Simulation summary

When the MgBaF₄(010) surface [No. 36] (21.9 Å thick) is calculated with BEEF-vdW (remark: doubtful: it includes the strain energy of another functional's geometry), the surface energy is 0.39 J/m².

When Tl_{K}× in TlKS [No. 11] (vs. pure elements, 36 atoms/cell) is calculated with HSE06 hybrid DFT, the defect formation energy is 1.40 eV.

When W₂VNbSi₂C₆ [No. 8] is calculated with PET-OMAD-S (machine-learned potential) (remark: doubtful: the cell and its end members may not have kept one structure), the energy of mixing from NbWSiC3 and VWSiC3 in the P3m1 structure is -6.873 meV/atom.

When Br substituting for O (1-fold site) in alpha-V2O5 [Pmmn] (1 in 20) is calculated with vdW-DF, the net spin moment of the cell is 1 μB and the largest spin moment on one atom is 0.249 μB.

When the (11-20) surface of Ti3Pt2NiGe3 [P3m1] (4.1 Å film) is calculated with N12-SX, the calculated band gap is 0.69 eV.

When the In₂ZnMg₆(10-10) surface [No. 189] (7.0 Å thick) is calculated with r2SCAN meta-GGA, the density of states within about 0.2 eV of the Fermi level is 0.412 states/eV per atom.

We ran DFT (PBEsol) on Ba_{La} (next to 10 Ge and 2 Pt) in PtLa₂Ge₃ [No. 25] (1 of 8 replaced) and found that its density of states within about 0.4 eV of the Fermi level is 0.474 states/eV per atom.

When a neutral N vacancy in KCdN3O6 [R3] (33-atom cell) is calculated with r2SCAN+D3(BJ), the net spin moment of the cell is 1 μB and the largest spin moment on one atom is 0.387 μB.

We ran HSE06 hybrid DFT on S_{Ag}× in AgNa₂AsS₄ [No. 82] (32-atom host supercell) and found that its calculated gap between filled and empty levels is 0.982 eV, its net spin moment of the cell is 1 μB and its largest spin moment on one atom is 0.172 μB.

When Hf_{Ru}× in RuHf₂Ge₂ [No. 127] (vs. pure elements, 30 atoms/cell) is calculated with r2SCAN+SOC (remark: doubtful: it includes the strain energy of another functional's geometry), the defect formation energy is 1.96 eV.

We ran HSE06 hybrid DFT on the β-ZrSi(100) surface [No. 63] (9.3 Å thick) and found that its calculated band gap is 0.00 eV. When bulk ZrSi (B27, Pnma) is measured, the band gap is 0 eV (metallic, no gap).

We ran optPBE-vdW on Ge₅SiC [No. 44] and found that its density of states within about 0.4 eV of the Fermi level is 0.117 states/eV per atom.

We ran optPBE-vdW on a neutral N interstitial in CeFe4As12 [Im-3] (34-atom cell) and found that its net spin moment of the cell is 0.983 μB and its largest spin moment on one atom is 0.182 μB.

We ran HSE12s on the In₂PdSc(001) surface [No. 63] (3.6 Å thick) and found that its calculated band gap is 0.00 eV.

When the ZnHg₃S₄(010) surface [No. 8] (10.1 Å thick) is calculated with r2SCAN meta-GGA, the calculated band gap is 1.17 eV.

When the Ir₂S₃(010) surface [No. 60] (6.0 Å thick) is calculated with r2SCAN+SOC (remark: doubtful: it includes the strain energy of another functional's geometry), the surface energy is 1.36 J/m².